According to HSE06, monoclinic FNb$_{3}$O$_{7}$ (Cm) has a formation energy from the elements of -2.8 eV/atom.